Calculations on Ti2Pt3SSe9 (P3m1) with PBE+D3(BJ) yield a formation energy of -0.7 eV per atom. Calculations on Hf3Si3N8 (P-6) with PET-OMAD-S+D3(BJ) (machine-learned potential) yield a formation energy of -1.3 eV per atom. Calculations on FeTaS4 (P-6m2) with PBE+D3(BJ) yield a formation energy of -0.8 eV per atom. With PET-OMat-S (machine-learned potential), we obtain for In5SbAs4 (I-4m2) a formation energy of -0.2 eV per atom. Calculations on NbNO (I4_1md) with rSCAN (remark: doubtful: it includes the strain energy of another functional's geometry) yield a formation energy of -2.0 eV per atom. Calculations on AlTiN (P31m) with r²SCAN (remark: doubtful: it includes the strain energy of another functional's geometry) yield a formation energy of -0.9 eV per atom. Calculations on SnSiO4 (P2) with AM05 (remark: doubtful: it includes the strain energy of another functional's geometry) yield a formation energy of -1.9 eV per atom. Calculations on ZrW2HfSi4 (Pm) with GGA-PBEsol yield a formation energy of -0.5 eV per atom. Calculations on ZnNiSSe (Cm) with GGA-PBE yield a formation energy of -0.4 eV per atom. Calculations on MoSe3 (Pm-3m) with r²SCAN yield a formation energy of 0.1 eV per atom. With GGA-PBE, we obtain for HgZn5STe5 (Cm) (remark: doubtful: it includes the strain energy of another functional's geometry) a formation energy of -0.4 eV per atom. With PET-OMat-S (machine-learned potential), we obtain for SnMn3C (Pm-3m) a formation energy of -0.1 eV per atom. Calculations on NbTiCrN3 (P-3m1) (P-3m1 ordered phase, 33% dissimilar pairs) with MS2 (remark: doubtful: it includes the strain energy of another functional's geometry) yield a formation energy of -1.1 eV per atom. With PET-OMAD-S (machine-learned potential), we obtain for In5GaN6 (P3m1) a formation energy of -0.1 eV per atom. With rev-vdW-DF2, we obtain for PtZrSe4 (P2/m) a formation energy of -0.8 eV per atom. Calculations on Zn3S2Se (I-4m2) with GGA-PBEsol yield a formation energy of -0.8 eV per atom. With PBEsol+D3(BJ), we obtain for BaCaC2O6 (R-3m) a formation energy of -2.4 eV per atom. Calculations on RuPtNi6 (Pmm2) with GGA-PBEsol yield a formation energy of 0.0 eV per atom. With r²SCAN+D3(BJ), we obtain for Sn4S3Se5 (Cm) (Cm ordered phase, 33% dissimilar pairs) (remark: doubtful: it includes the strain energy of another functional's geometry) a formation energy of -0.5 eV per atom. With PET-MAD-S 1.6 (machine-learned potential), we obtain for AlYScN3 (P3m1) a formation energy of -1.7 eV per atom. With PBE+D3, we obtain for B2NAs (Cmm2) (remark: doubtful: it includes the strain energy of another functional's geometry) a formation energy of 0.1 eV per atom. With GGA-PBE, we obtain for Zn3CdTe4 (Amm2) a formation energy of -0.5 eV per atom. With PBE+U, we obtain for Ru4Mn3NaO12 (Im-3) a formation energy of -1.7 eV per atom. With PBE+U, we obtain for V2TiRbO7 (P2/c) a formation energy of -2.6 eV per atom.